Computed values

According to DFT (LDA), monoclinic MgZn₂O₃(100) surface (C2/m, #12) (thickness t = 8.9 Å) has an average nearest-neighbor distance ⟨dNN⟩ of 2.012 Å, a separation of the film's two opposite outermost atomic planes of 7.388 Å and a minimum interatomic distance of 1.987 Å.
According to DFT (PBEsol), tetragonal CeRu₂Si₂(100) surface (I4/mmm, #139) (thickness t = 4.2 Å) has an average nearest-neighbor distance ⟨dNN⟩ of 2.401 Å, a separation of the film's two opposite outermost atomic planes of 2.838 Å and a minimum interatomic distance of 2.376 Å.
At the DFT (PBE) level, the (100) surface of LaMnFeGe2 (I-4m2) (4.1 Å film) shows an average nearest-neighbor distance ⟨dNN⟩ of 2.501 Å, a separation of the film's two opposite outermost atomic planes of 3.057 Å and a minimum interatomic distance of 2.363 Å.
According to DFT (PBEsol), orthorhombic TiCuAl₂(100) surface (Pmn2₁, #31) (thickness t = 8.2 Å) has an average nearest-neighbor distance ⟨dNN⟩ of 2.579 Å, a separation of the film's two opposite outermost atomic planes of 6.459 Å and a minimum interatomic distance of 2.524 Å.
According to DFT (PBEsol), orthorhombic CoSbO₄(110) surface (Imma, #74) (thickness t = 4.2 Å) has an average nearest-neighbor distance ⟨dNN⟩ of 1.864 Å, a separation of the film's two opposite outermost atomic planes of 2.391 Å and a minimum interatomic distance of 1.814 Å.
According to DFT (PBE), the (001) surface of epsilon-Ti2N (P42/mnm) (4.6 Å film) has an average nearest-neighbor distance ⟨dNN⟩ of 1.965 Å, a separation of the film's two opposite outermost atomic planes of 3.098 Å and a minimum interatomic distance of 1.910 Å.
According to DFT (PBE), trigonal GaAlAsSb(112̄0) surface (P3m1, #156) (thickness t = 6.3 Å) has an average nearest-neighbor distance ⟨dNN⟩ of 2.524 Å, a separation of the film's two opposite outermost atomic planes of 4.921 Å and a minimum interatomic distance of 2.445 Å.
At the DFT (PBE) level, δ′-niobium(III) nitride(112̄0) surface (P6₃/mmc, #194) (thickness t = 8.9 Å) shows an average nearest-neighbor distance ⟨dNN⟩ of 2.121 Å, a separation of the film's two opposite outermost atomic planes of 7.422 Å and a minimum interatomic distance of 2.025 Å.
According to DFT (PBEsol), trigonal YAl₂Si₂(112̄0) surface (P3̄m1, #164) (thickness t = 4.2 Å) has an average nearest-neighbor distance ⟨dNN⟩ of 2.549 Å, a separation of the film's two opposite outermost atomic planes of 2.458 Å and a minimum interatomic distance of 2.471 Å.
At the DFT (LDA) level, orthorhombic IrSbS(100) surface (Pmn2₁, #31) (thickness t = 7.7 Å) shows an average nearest-neighbor distance ⟨dNN⟩ of 2.341 Å, a separation of the film's two opposite outermost atomic planes of 5.920 Å and a minimum interatomic distance of 2.195 Å.
According to DFT (r2SCAN), hexagonal WMoC₂(112̄0) surface (P6̄m2, #187) (thickness t = 5.8 Å) has an average nearest-neighbor distance ⟨dNN⟩ of 2.091 Å, a separation of the film's two opposite outermost atomic planes of 4.160 Å and a minimum interatomic distance of 2.030 Å.
According to PBE+D3(BJ), a sheet of NbW3S4Se4 (R3m) (1 layer) has an average nearest-neighbor distance ⟨dNN⟩ of 2.461 Å, a vertical height h between the lowest and highest atoms of 3.249 Å and a length of lattice vector a of 6.542 Å.
According to rev-vdW-DF2, a sheet of orthorhombic GeS (Pnma) (4 layers) has an average nearest-neighbor distance ⟨dNN⟩ of 2.443 Å, a vertical height h between the lowest and highest atoms of 18.40 Å and a mean interlayer distance of 5.260 Å.
According to DFT (PBE), the (001) surface of Mo (Im-3m) (6.3 Å film) has an average nearest-neighbor distance ⟨dNN⟩ of 2.608 Å, a separation of the film's two opposite outermost atomic planes of 4.415 Å and a minimum interatomic distance of 2.608 Å.
At the DFT (PBE) level, a (100)-oriented surface of orthorhombic strontium zirconium trioxide (SrZrO₃) (Pnma, #62) (thickness t = 8.8 Å) shows an average nearest-neighbor distance ⟨dNN⟩ of 2.130 Å, a separation of the film's two opposite outermost atomic planes of 7.712 Å and a minimum interatomic distance of 1.932 Å.
According to DFT (r2SCAN), orthorhombic Pb₄SnS₅(010) surface (Immm, #71) (thickness t = 11.6 Å) has an average nearest-neighbor distance ⟨dNN⟩ of 2.675 Å, a separation of the film's two opposite outermost atomic planes of 9.090 Å and a minimum interatomic distance of 2.550 Å.